Computed values

Ti2Ni2Zn3 (space group R-3m), (0001) surface, 12.4 Å film by DFT (LDA) -> electronic DOS in a window of about ±0.2 eV centered on the Fermi energy 0.641 states/eV per atom
rhombohedral BaLaTe$_{2}$ (space group R$\bar{3}$m), (10$\bar{1}$0) facet, 4.0-Å-thick slab by DFT-r2SCAN -> WF 2.65 eV
NiF3 (space group R-3) by HISS -> maximum spin magnetic moment on a single atom 1.613 μB
cubic Ra$_{2}$LuSbO$_{6}$ (space group Fm$\bar{3}$m), V$_{O}^{0}$, periodic cell with 30 atoms by DFT-r2SCAN -> computed largest eigenvalue gap in the neighborhood of the Fermi level 1.985 eV, computed gap between the highest occupied and lowest unoccupied levels 1.985 eV
monoclinic Ga$_{5}$Al$_{7}$ (space group C2/m) by DFT-PBEsol -> electronic DOS in a window of about ±0.4 eV centered on the Fermi energy 0.427 states/eV per atom
rhombohedral La$_{2}$GaTe (space group R$\bar{3}$m), (11$\bar{2}$0) facet, 6.5-Å-thick slab by DFT-PBEsol -> WF 2.85 eV
Mg2Pb3S4Se (space group R-3m), (11-20) surface, 8.0 Å film by HSEsol (remark: doubtful: the cells may differ in a second way, such as a distortion that only some of them made, so their differences needn't come from the stated change) -> valence band maximum below the vacuum level 5.50 eV
cubic Cr$_{4}$AlTe$_{8}$ (space group F$\bar{4}$3m), (001) facet, 5.5-Å-thick slab by DFT-PBEsol -> specific surface energy 0.32 J/m²
rhombohedral Sn$_{3}$P$_{4}$ (space group R$\bar{3}$m) by DFT-PBEsol -> electronic DOS in a window of about ±0.2 eV centered on the Fermi energy 0.260 states/eV per atom
Y5PtS4 (space group I4/mmm), (100) surface, 5.9 Å film by SevenNet-l3i5 (machine-learned potential) -> specific surface energy 0.93 J/m²
BiSbAsP (space group P1) by DFT-HSE06 -> computed energy gap 0.00 eV
trigonal Ti$_{10}$Ga$_{6}$N (space group P$\bar{3}$1m), Al$_{Ga}$, 8.33% Al doping by DFT-r2SCAN -> electronic DOS in a window of about ±0.4 eV centered on the Fermi energy 0.849 states/eV per atom
cubic AgAuSn (space group F$\bar{4}$3m), V$_{Sn}^{0}$, supercell size: 24 atoms, reference: pure elements by DFT-PBEsol (remark: doubtful) -> E$_{f}$ 2.26 eV
Nb2Ti3C5 (space group R-3m), neutral C vacancy (site 3 of 3), 40-atom cell, from the pure elements by DFT-r2SCAN -> E$_{f}$ 1.01 eV
cubic Mo$_{3}$Cr (space group Pm$\bar{3}$n), V$_{Cr}^{0}$, periodic cell with 32 atoms by DFT-PBEsol -> electronic DOS in a window of about ±0.4 eV centered on the Fermi energy 0.832 states/eV per atom
SnSe2 (space group R-3m), sheet, 5 layers by DFT (LDA) -> electron affinity (EA) 5.80 eV [lab value: SnSe2 (P-3m1): electron affinity = 5.18 eV (n-type)]
trigonal CdSb$_{2}$ (space group P$\bar{3}$m1) by PET-MAD-S 1.6 (machine-learned potential) -> C$_{44}$ 22.15 GPa, Poisson's ratio (Voigt–Reuss–Hill average) 0.302, longitudinal sound speed in the polycrystalline material 3.117 km s⁻¹, S-wave velocity of the polycrystalline material 1.660 km s⁻¹, θ$_{D}$^el 181.8 K
orthorhombic RhNi$_{4}$CuAl$_{6}$ (space group Amm2) by DFT-PBEsol -> electronic DOS in a window of about ±0.4 eV centered on the Fermi energy 0.390 states/eV per atom
rhombohedral Rh$_{2}$Co$_{5}$Ni (space group R3m), (11$\bar{2}$0) facet, 5.1-Å-thick slab by DFT-r2SCAN (remark: doubtful: it includes the strain energy of another functional's geometry) -> specific surface energy 2.35 J/m²
La2TiIr4Ge3 (space group C222), Mn substituting for Ir (site 1 of 3), 1 in 12 by DFT-r2SCAN -> electronic DOS in a window of about ±0.4 eV centered on the Fermi energy 0.672 states/eV per atom, electron spin polarization in an energy window around E$_{F}$ -2.37 %, net magnetic moment of the simulation cell (spin only) 2.941 μB, maximum spin magnetic moment on a single atom 3.538 μB
monoclinic MgBe$_{2}$Se$_{3}$ (space group Cc), (010) facet, 5.8-Å-thick slab by DFT (LDA) -> valence band maximum below the vacuum level 5.92 eV
trigonal KNaGe$_{2}$As$_{2}$ (space group P3m1), (11$\bar{2}$0) facet, 7.6-Å-thick slab by DFT-HSE06 -> electron affinity (EA) 2.38 eV
Sr$_{2}$In$_{2}$O$_{5}$, film with its surfaces parallel to the (100) planes, thickness t ≈ 14 Å (ordered-cell indices), Pb substitution at the outermost Sr sites by DFT-PBEsol -> electron affinity (EA) 3.13 eV
monoclinic MnPt$_{3}$Ni$_{8}$ (space group P2/m), V$_{Ni}^{0}$ (site 5 of 5), periodic cell with 24 atoms by DFT-HSE06 -> electronic DOS in a window of about ±0.4 eV centered on the Fermi energy 0.301 states/eV per atom, electron spin polarization in an energy window around E$_{F}$ -26.47 %, net magnetic moment of the simulation cell (spin only) 24.11 μB, maximum spin magnetic moment on a single atom 4.186 μB